Calculated properties

[LAK + Boltzmann transport with a constant mean free path] GePdTi in P-62m, structure optimized with r2SCAN (remark: not checked against measurements): transverse orbital magnetoresistance Δρ/ρ (averaged over three axes, with field times mean free path at 100 T nm) = 2.0 %, transverse orbital magnetoresistance Δρ/ρ (averaged over three axes, with field times mean free path at 1000 T nm) = 79 %, longitudinal orbital magnetoresistance Δρ/ρ (averaged over three axes, with field times mean free path at 100 T nm) = 0.66 %, longitudinal orbital magnetoresistance Δρ/ρ (averaged over three axes, with field times mean free path at 1000 T nm) = 12 %
[PBEsol + Boltzmann transport with a constant mean free path] Ba3Hg10In in Immm, r2SCAN-relaxed structure, a < b < c (remark: not checked against measurements): transverse orbital magnetoresistance Δρ/ρ (averaged over three axes, with field times mean free path at 100 T nm) = 6.1 %, transverse orbital magnetoresistance Δρ/ρ (averaged over three axes, with field times mean free path at 1000 T nm) = 130 %, longitudinal orbital magnetoresistance Δρ/ρ (averaged over three axes, with field times mean free path at 100 T nm) = 3.3 %, longitudinal orbital magnetoresistance Δρ/ρ (averaged over three axes, with field times mean free path at 1000 T nm) = 42 %
[r²SCAN + spin-orbit coupling + Boltzmann transport with a constant mean free path] Cu4Si4Y3 in Immm, r2SCAN-relaxed structure, a < b < c (remark: not checked against measurements): transverse orbital magnetoresistance Δρ/ρ (averaged over three axes, with field times mean free path at 100 T nm) = 1.3 %, transverse orbital magnetoresistance Δρ/ρ (averaged over three axes, with field times mean free path at 1000 T nm) = 36 %, longitudinal orbital magnetoresistance Δρ/ρ (averaged over three axes, with field times mean free path at 100 T nm) = 0.47 %, longitudinal orbital magnetoresistance Δρ/ρ (averaged over three axes, with field times mean free path at 1000 T nm) = 9.6 %
[HSE06 + Boltzmann transport with a constant mean free path] AlPtZr in P-62m, structure optimized with r2SCAN (remark: not checked against measurements): transverse orbital magnetoresistance Δρ/ρ (averaged over three axes, with field times mean free path at 100 T nm) = 1.1 %, transverse orbital magnetoresistance Δρ/ρ (averaged over three axes, with field times mean free path at 1000 T nm) = 29 %, longitudinal orbital magnetoresistance Δρ/ρ (averaged over three axes, with field times mean free path at 100 T nm) = 0.46 %, longitudinal orbital magnetoresistance Δρ/ρ (averaged over three axes, with field times mean free path at 1000 T nm) = 12 %
[r²SCAN + Boltzmann transport with a constant mean free path] Ni2VAl in Fm-3m, r2SCAN structure (remark: not checked against measurements; the lattice has imaginary phonons at 295 K in one or more functionals): transverse orbital magnetoresistance Δρ/ρ (averaged over three axes, with field times mean free path at 100 T nm) = 0.60 %, transverse orbital magnetoresistance Δρ/ρ (averaged over three axes, with field times mean free path at 1000 T nm) = 33 %, longitudinal orbital magnetoresistance Δρ/ρ (averaged over three axes, with field times mean free path at 100 T nm) = 0.24 %, longitudinal orbital magnetoresistance Δρ/ρ (averaged over three axes, with field times mean free path at 1000 T nm) = 5.0 %
[HSE06 + Boltzmann transport with a constant mean free path] IrNb in Pmma, relaxed using the r2SCAN functional, b the shortest axis and a the longest (remark: not checked against measurements): transverse orbital magnetoresistance Δρ/ρ (averaged over three axes, with field times mean free path at 100 T nm) = 2.2 %, transverse orbital magnetoresistance Δρ/ρ (averaged over three axes, with field times mean free path at 1000 T nm) = 41 %, longitudinal orbital magnetoresistance Δρ/ρ (averaged over three axes, with field times mean free path at 100 T nm) = 0.56 %, longitudinal orbital magnetoresistance Δρ/ρ (averaged over three axes, with field times mean free path at 1000 T nm) = 8.6 %
[PBEsol + Boltzmann transport with a constant mean free path] B4OsY in Pbam, relaxed using the r2SCAN functional, c the shortest axis and b the longest (remark: not checked against measurements): transverse orbital magnetoresistance Δρ/ρ (averaged over three axes, with field times mean free path at 100 T nm) = 1.9 %, transverse orbital magnetoresistance Δρ/ρ (averaged over three axes, with field times mean free path at 1000 T nm) = 51 %, longitudinal orbital magnetoresistance Δρ/ρ (averaged over three axes, with field times mean free path at 100 T nm) = 0.74 %, longitudinal orbital magnetoresistance Δρ/ρ (averaged over three axes, with field times mean free path at 1000 T nm) = 13 %
[HSE06 + Boltzmann transport with a constant mean free path] Al4Mo in Cm, relaxed using the r2SCAN functional, c the shortest axis and b the longest (remark: not checked against measurements): transverse orbital magnetoresistance Δρ/ρ (averaged over three axes, with field times mean free path at 100 T nm) = 0.99 %, transverse orbital magnetoresistance Δρ/ρ (averaged over three axes, with field times mean free path at 1000 T nm) = 37 %, longitudinal orbital magnetoresistance Δρ/ρ (averaged over three axes, with field times mean free path at 100 T nm) = 0.33 %, longitudinal orbital magnetoresistance Δρ/ρ (averaged over three axes, with field times mean free path at 1000 T nm) = 11 %
[r²SCAN + spin-orbit coupling + Boltzmann transport with a constant mean free path] LaPd5 in P6/mmm, structure optimized with r2SCAN (remark: not checked against measurements): transverse orbital magnetoresistance Δρ/ρ (averaged over three axes, with field times mean free path at 100 T nm) = 2.7 %, transverse orbital magnetoresistance Δρ/ρ (averaged over three axes, with field times mean free path at 1000 T nm) = 58 %, longitudinal orbital magnetoresistance Δρ/ρ (averaged over three axes, with field times mean free path at 100 T nm) = 1.5 %, longitudinal orbital magnetoresistance Δρ/ρ (averaged over three axes, with field times mean free path at 1000 T nm) = 25 %
[HSE06 + Boltzmann transport with a constant mean free path] Hf3Cu4Ge2 in P-62m, r2SCAN structure (remark: not checked against measurements): transverse orbital magnetoresistance Δρ/ρ (averaged over three axes, with field times mean free path at 100 T nm) = 2.4 %, transverse orbital magnetoresistance Δρ/ρ (averaged over three axes, with field times mean free path at 1000 T nm) = 64 %, longitudinal orbital magnetoresistance Δρ/ρ (averaged over three axes, with field times mean free path at 100 T nm) = 0.91 %, longitudinal orbital magnetoresistance Δρ/ρ (averaged over three axes, with field times mean free path at 1000 T nm) = 13 %
[LAK + Boltzmann transport with a constant mean free path] NbRhSi in Pnma, r2SCAN structure, axes b < a < c (remark: not checked against measurements): transverse orbital magnetoresistance Δρ/ρ (averaged over three axes, with field times mean free path at 100 T nm) = 2.8 %, transverse orbital magnetoresistance Δρ/ρ (averaged over three axes, with field times mean free path at 1000 T nm) = 96 %, longitudinal orbital magnetoresistance Δρ/ρ (averaged over three axes, with field times mean free path at 100 T nm) = 1.4 %, longitudinal orbital magnetoresistance Δρ/ρ (averaged over three axes, with field times mean free path at 1000 T nm) = 29 %
[r²SCAN + spin-orbit coupling + Boltzmann transport with a constant mean free path] Nb5Pt3O in P63/mcm, r2SCAN structure (remark: not checked against measurements): transverse orbital magnetoresistance Δρ/ρ (averaged over three axes, with field times mean free path at 100 T nm) = 3.7 %, transverse orbital magnetoresistance Δρ/ρ (averaged over three axes, with field times mean free path at 1000 T nm) = 90 %, longitudinal orbital magnetoresistance Δρ/ρ (averaged over three axes, with field times mean free path at 100 T nm) = 1.6 %, longitudinal orbital magnetoresistance Δρ/ρ (averaged over three axes, with field times mean free path at 1000 T nm) = 29 %
[r²SCAN + spin-orbit coupling + Boltzmann transport with a constant mean free path] hexagonal Ge3Nb5, structure optimized with r2SCAN (remark: not checked against measurements): transverse orbital magnetoresistance Δρ/ρ (averaged over three axes, with field times mean free path at 100 T nm) = 4.1 %, transverse orbital magnetoresistance Δρ/ρ (averaged over three axes, with field times mean free path at 1000 T nm) = 89 %, longitudinal orbital magnetoresistance Δρ/ρ (averaged over three axes, with field times mean free path at 100 T nm) = 1.9 %, longitudinal orbital magnetoresistance Δρ/ρ (averaged over three axes, with field times mean free path at 1000 T nm) = 36 %
[PBEsol + Boltzmann transport with a constant mean free path] La2SnZn5 in Cmcm, r2SCAN-relaxed structure, a < c < b (remark: not checked against measurements): transverse orbital magnetoresistance Δρ/ρ (averaged over three axes, with field times mean free path at 100 T nm) = 3.5 %, transverse orbital magnetoresistance Δρ/ρ (averaged over three axes, with field times mean free path at 1000 T nm) = 78 %, longitudinal orbital magnetoresistance Δρ/ρ (averaged over three axes, with field times mean free path at 100 T nm) = 1.8 %, longitudinal orbital magnetoresistance Δρ/ρ (averaged over three axes, with field times mean free path at 1000 T nm) = 30 %
[r²SCAN + spin-orbit coupling + Boltzmann transport with a constant mean free path] LuNi in Pnma, relaxed using the r2SCAN functional, b the shortest axis and a the longest (remark: not checked against measurements): transverse orbital magnetoresistance Δρ/ρ (averaged over three axes, with field times mean free path at 100 T nm) = 1.9 %, transverse orbital magnetoresistance Δρ/ρ (averaged over three axes, with field times mean free path at 1000 T nm) = 45 %, longitudinal orbital magnetoresistance Δρ/ρ (averaged over three axes, with field times mean free path at 100 T nm) = 0.57 %, longitudinal orbital magnetoresistance Δρ/ρ (averaged over three axes, with field times mean free path at 1000 T nm) = 12 %
[LAK + Boltzmann transport with a constant mean free path] B2 RhTi, structure optimized with r2SCAN (remark: not checked against measurements; the lattice has imaginary phonons at 295 K in one or more functionals): transverse orbital magnetoresistance Δρ/ρ (averaged over three axes, with field times mean free path at 100 T nm) = 0.89 %, transverse orbital magnetoresistance Δρ/ρ (averaged over three axes, with field times mean free path at 1000 T nm) = 23 %, longitudinal orbital magnetoresistance Δρ/ρ (averaged over three axes, with field times mean free path at 100 T nm) = 0.35 %, longitudinal orbital magnetoresistance Δρ/ρ (averaged over three axes, with field times mean free path at 1000 T nm) = 9.0 %
[PBEsol + Boltzmann transport with a constant mean free path] PdCu4 in P42/m, r2SCAN structure (remark: not checked against measurements): transverse orbital magnetoresistance Δρ/ρ (averaged over three axes, with field times mean free path at 100 T nm) = 7.1 %, transverse orbital magnetoresistance Δρ/ρ (averaged over three axes, with field times mean free path at 1000 T nm) = 110 %, longitudinal orbital magnetoresistance Δρ/ρ (averaged over three axes, with field times mean free path at 100 T nm) = 4.0 %, longitudinal orbital magnetoresistance Δρ/ρ (averaged over three axes, with field times mean free path at 1000 T nm) = 47 %
[r²SCAN + spin-orbit coupling + Boltzmann transport with a constant mean free path] BaIn9Ir2 in P6/mmm, structure optimized with r2SCAN (remark: not checked against measurements): transverse orbital magnetoresistance Δρ/ρ (averaged over three axes, with field times mean free path at 100 T nm) = 1.2 %, transverse orbital magnetoresistance Δρ/ρ (averaged over three axes, with field times mean free path at 1000 T nm) = 37 %, longitudinal orbital magnetoresistance Δρ/ρ (averaged over three axes, with field times mean free path at 100 T nm) = 0.46 %, longitudinal orbital magnetoresistance Δρ/ρ (averaged over three axes, with field times mean free path at 1000 T nm) = 15 %
[r²SCAN + Boltzmann transport with a constant mean free path] AlPtY in Pnma, r2SCAN-optimized geometry with lattice parameters b < a < c (remark: not checked against measurements): transverse orbital magnetoresistance Δρ/ρ (averaged over three axes, with field times mean free path at 100 T nm) = 2.1 %, transverse orbital magnetoresistance Δρ/ρ (averaged over three axes, with field times mean free path at 1000 T nm) = 46 %, longitudinal orbital magnetoresistance Δρ/ρ (averaged over three axes, with field times mean free path at 100 T nm) = 0.91 %, longitudinal orbital magnetoresistance Δρ/ρ (averaged over three axes, with field times mean free path at 1000 T nm) = 15 %
[r²SCAN + spin-orbit coupling + Boltzmann transport with a constant mean free path] LuNiSn in Pnma, r2SCAN-optimized geometry with lattice parameters b < a < c (remark: not checked against measurements): transverse orbital magnetoresistance Δρ/ρ (averaged over three axes, with field times mean free path at 100 T nm) = 3.1 %, transverse orbital magnetoresistance Δρ/ρ (averaged over three axes, with field times mean free path at 1000 T nm) = 60 %, longitudinal orbital magnetoresistance Δρ/ρ (averaged over three axes, with field times mean free path at 100 T nm) = 1.3 %, longitudinal orbital magnetoresistance Δρ/ρ (averaged over three axes, with field times mean free path at 1000 T nm) = 21 %
[r²SCAN + spin-orbit coupling + Boltzmann transport with a constant mean free path] YAl in Pm-3m, r2SCAN structure (remark: not checked against measurements): transverse orbital magnetoresistance Δρ/ρ (averaged over three axes, with field times mean free path at 100 T nm) = 0.66 %, transverse orbital magnetoresistance Δρ/ρ (averaged over three axes, with field times mean free path at 1000 T nm) = 39 %, longitudinal orbital magnetoresistance Δρ/ρ (averaged over three axes, with field times mean free path at 100 T nm) = 0.070 %, longitudinal orbital magnetoresistance Δρ/ρ (averaged over three axes, with field times mean free path at 1000 T nm) = 1.1 %
[r²SCAN + Boltzmann transport with a constant mean free path] AsPt5Zn in P4/mmm, structure optimized with r2SCAN (remark: not checked against measurements): transverse orbital magnetoresistance Δρ/ρ (averaged over three axes, with field times mean free path at 100 T nm) = 1.6 %, transverse orbital magnetoresistance Δρ/ρ (averaged over three axes, with field times mean free path at 1000 T nm) = 36 %, longitudinal orbital magnetoresistance Δρ/ρ (averaged over three axes, with field times mean free path at 100 T nm) = 0.57 %, longitudinal orbital magnetoresistance Δρ/ρ (averaged over three axes, with field times mean free path at 1000 T nm) = 13 %
[r²SCAN + spin-orbit coupling + Boltzmann transport with a constant mean free path] P7Ru12Sc2 in P-6, structure optimized with r2SCAN (remark: not checked against measurements): transverse orbital magnetoresistance Δρ/ρ (averaged over three axes, with field times mean free path at 100 T nm) = 2.0 %, transverse orbital magnetoresistance Δρ/ρ (averaged over three axes, with field times mean free path at 1000 T nm) = 60 %, longitudinal orbital magnetoresistance Δρ/ρ (averaged over three axes, with field times mean free path at 100 T nm) = 1.1 %, longitudinal orbital magnetoresistance Δρ/ρ (averaged over three axes, with field times mean free path at 1000 T nm) = 26 %
[LAK + Boltzmann transport with a constant mean free path] TaIr in Pmma, r2SCAN structure, axes b < c < a (remark: not checked against measurements): transverse orbital magnetoresistance Δρ/ρ (averaged over three axes, with field times mean free path at 100 T nm) = 2.3 %, transverse orbital magnetoresistance Δρ/ρ (averaged over three axes, with field times mean free path at 1000 T nm) = 40 %, longitudinal orbital magnetoresistance Δρ/ρ (averaged over three axes, with field times mean free path at 100 T nm) = 0.41 %, longitudinal orbital magnetoresistance Δρ/ρ (averaged over three axes, with field times mean free path at 1000 T nm) = 7.0 %